{"compound": "CaPb3Se2S2", "space_group": "P4/mmm", "method": "LAK", "CBM effective mass [m0]": 0.20}